Formula & Symmetry & System & Theory & Remark & Result \\
\hline
Sr$_{6}$AgIn & No. 12 & $\mathrm{In_{i}}^{0}$, supercell of 32 atoms & DFT (PBEsol) & - & D(E) averaged from about 0.4 eV below to about 0.4 eV above E$_{F}$ 0.944 states/eV per atom \\
Cu$_{3}$Sn$_{2}$Bi & No. 194 & $\mathrm{Sb_{Sn}}$, 1/12 substitution & AM05 & - & D(E) averaged from about 0.4 eV below to about 0.4 eV above E$_{F}$ 0.401 states/eV per atom \\
ZnHg$_{3}$S$_{4}$ & No. 186 & - & DFT (r2SCAN) & - & formation energy per atom -0.38 eV per atom \\
Ti$_{2}$Fe & No. 139 & (110) face, 8.3 Å thick film & DFT (LDA) & - & work function 4.15 eV \\
Sc8C3NS3 & R-3m & - & optB88-vdW & - & D(E) averaged from about 0.4 eV below to about 0.4 eV above E$_{F}$ 0.344 states/eV per atom \\
Nb3WMo2 & Cmmm & - & DFT (PBEsol) & - & bulk modulus 237 GPa \\
Ba$_{4}$CuAu$_{2}$Zn & No. 8 & - & PET-OMAD-S (machine-learned potential) & - & isotropic shear modulus μ (Hill approximation) 10.93 GPa; Hill Young's modulus E$_{H}$ 28.66 GPa; highest zone-center phonon frequency of the computed cell 143.4 cm^-1; Poisson's ratio (Hill) 0.311; longitudinal sound speed in the polycrystalline material 2.395 km s⁻¹; isotropic aggregate V$_{S}$ 1.253 km s⁻¹ \\
In2Al4N3P3 & Cm & - & hybrid DFT (HSE06) & - & D(E) averaged from about 0.4 eV below to about 0.4 eV above E$_{F}$ 0.060 states/eV per atom \\
AgCuAl$_{4}$ & No. 156 & $\mathrm{Al_{Cu}}^{0}$, supercell of 24 atoms & DFT (r2SCAN) & - & average outward displacement of the defect's nearest neighbors 0.028 angstrom; largest displacement of a host atom 0.061 angstrom \\
Sr$_{3}$Al$_{2}$Si$_{2}$ & No. 71 & $\mathrm{Sn_{Si}}$, 5.56% Sn substitution & hybrid DFT (HSE06) & - & D(E) averaged from about 0.4 eV below to about 0.4 eV above E$_{F}$ 0.242 states/eV per atom \\
Pt$_{4}$Zn$_{3}$Ga & No. 139 & (100) face, 10.0 Å thick film & HISS & - & calculated bandgap energy 0.00 eV \\
Cu2WNbTi2 & #99 & - & DFT (LDA) & doubtful: it includes the strain energy of another functional's geometry & excess enthalpy over a mechanical mixture of P4/nmm TiWCu and P4/nmm TiNbCu 1.004 meV/atom \\
Zn$_{2}$NI & No. 62 & - & DFT (PBEsol) & - & formation energy per atom -0.34 eV per atom \\
Ca$_{2}$Ni$_{3}$CuGa$_{4}$ & No. 115 & $\mathrm{Ni_{Ga}}^{0}$ (site 3 of 3), 30-site supercell, all Δμ = 0 relative to the elemental phases & hybrid DFT (HSE06) & doubtful: it includes the strain energy of another functional's geometry & energy of formation 1.26 eV \\
4Hb-TaS2 & P63/mmc & Gd substituting for Ta (site 1 of 2), 1 in 12 & rVV10 & - & D(E) averaged from about 0.4 eV below to about 0.4 eV above E$_{F}$ 0.534 states/eV per atom; degree of spin polarisation around E$_{F}$ -0.54 %; total spin moment per cell 7.201 Bohr magnetons; largest local magnetic moment (spin contribution) 6.910 Bohr magnetons \\
BaIn$_{4}$Ge$_{2}$ & No. 136 & (001) face, 4.5 Å thick film & hybrid DFT (HSE06) & doubtful & calculated bandgap energy 0.21 eV \\
ZrICl & No. 12 & freestanding sheet, 1-layer & revTPSS & - & EA 3.45 eV \\
Ca2HfPt4Ga3 & P-4m2 & neutral Pt vacancy (site 2 of 3), 30-atom cell & HISS & - & D(E) averaged from about 0.4 eV below to about 0.4 eV above E$_{F}$ 0.406 states/eV per atom \\
In$_{6}$AlP$_{5}$Sb$_{2}$ & No. 160 & $\mathrm{S_{P}}$ (site 2 of 5), 5% S substitution & TM & - & calculated highest occupied to lowest unoccupied eigenvalue gap 0.000 eV \\
Zr5Pb3 & P63/mcm & Hf substituting for Zr (8-fold site), 1 in 20 & DFT (r2SCAN) & - & ΔE$_{sub}$ 0.38 eV \\
ScRhPtSn & I-4m2 & (100) surface, 8.4 Å film & r2SCAN+D3(BJ) & - & D(E) averaged from about 0.2 eV below to about 0.2 eV above E$_{F}$ 0.606 states/eV per atom \\
hexagonal rhodium monoboride & - & (10$\bar{1}$0) face, 11.6 Å thick film & DFT (r2SCAN) & - & mean NN distance 2.087 angstrom; film thickness (nucleus to nucleus) 10.51 angstrom; shortest nearest-neighbor distance 1.955 angstrom \\
RbHgBr3 & C2/m & - & DFT (PBEsol) & - & bulk modulus 10 GPa \\
TaMoSi & Ima2 & - & hybrid DFT (HSE06) & doubtful: it includes the strain energy of another functional's geometry & formation energy per atom -0.51 eV per atom \\
BaPd$_{2}$GeAs & No. 139 & (100) face, 6.6 Å thick film & PET-OMAD-S (machine-learned potential) & - & specific surface energy 0.93 J m-2 \\
Sr$_{4}$S$_{3}$ & No. 166 & (10$\bar{1}$1) face, 10.9 Å thick film & hybrid DFT (HSE06) & doubtful: it includes the strain energy of another functional's geometry & specific surface energy 0.82 J m-2 \\
SnTeS$_{4}$ & No. 31 & freestanding sheet, 2L & r2SCAN+D3(BJ) & - & ionization potential 6.07 eV \\
MgV$_{2}$Pd$_{9}$ & No. 123 & $\mathrm{Vac_{Mg}}^{0}$, supercell of 48 atoms & DFT (r2SCAN) & - & average outward displacement of the defect's nearest neighbors -0.025 angstrom; largest displacement of a host atom 0.038 angstrom \\
YHBrI & - & $\mathrm{V_{H}}^{0}$ in a sheet, supercell of 36 atoms & DFT (PBEsol) & doubtful & EA 3.41 eV \\
Hf$_{2}$CrRh & No. 123 & $\mathrm{V_{Cr}}^{0}$, supercell of 32 atoms & DFT (r2SCAN) & - & D(E) averaged from about 0.4 eV below to about 0.4 eV above E$_{F}$ 0.613 states/eV per atom; degree of spin polarisation around E$_{F}$ -47.86 %; total spin moment per cell 7.945 Bohr magnetons; largest local magnetic moment (spin contribution) 2.620 Bohr magnetons \\
Hf$_{2}$WSi$_{2}$ & No. 127 & (100) face, 9.9 Å thick film & hybrid DFT (HSE06) & - & D(E) averaged from about 0.2 eV below to about 0.2 eV above E$_{F}$ 0.568 states/eV per atom \\
Ca$_{2}$RuNiGe$_{2}$ & No. 115 & $\mathrm{Ir_{Ru}}$, 1/4 substitution & AM05 & - & D(E) averaged from about 0.4 eV below to about 0.4 eV above E$_{F}$ 0.655 states/eV per atom \\